Simulation summary

With DFT (r2SCAN), we obtain for an O atom (of a hydroxyl; neighbours Ga at 1.95 Å (which has 4 O), Ga at 2.07 Å (5 O), In at 2.53 Å (6 O); H at 0.981 Å; 0.98 Å from the defect) at interstitial H (charge -1; as a hydroxyl; nearest metals Ga at 2.5 Å, Ga at 2.5 Å, Zn at 2.6 Å, Zn at 3.0 Å and In at 3.3 Å) in glassy InGaZnO<sub>4</sub> (remark: not checked against measurements; a learned potential made the glass; it may ionize in a larger cell; metals trap two of the electrons, and in HSE06 such forms are almost never as stable as charge +1; includes a lasting rearrangement of the glass; without the cell's charged background, about 0.2 eV higher per unit of positive charge; with the core hole its sign may differ) an initial-state O 1s binding-energy shift (relative to its element's mean in the defect-free film) of 0.84 eV and an initial-state O 1s binding-energy shift (relative to the same atom without the defect) of 0.56 eV.